Simulation summary

At the r2SCAN level, an In atom (bonded to 5 O; 3.42 Å from the defect) at interstitial H (charge -1; as H on metal; nearest metals Zn at 1.7 Å, In at 2.1 Å, Zn at 2.9 Å, Ga at 3.0 Å and In at 3.2 Å) in amorphous-phase InGaZnO4 (remark: such values missed their lab check, which had only other elements; a learned potential made the glass; usually not the lowest form at this charge; includes a lasting rearrangement of the glass) shows a C_Q (e²qQ/h) of ¹¹⁵In of 208 MHz and a ηQ of 0.74.